We ran LDA on GaYN2 (space group P3m1, No. 156) and found that its conduction-band effective mass is 0.13 m_e.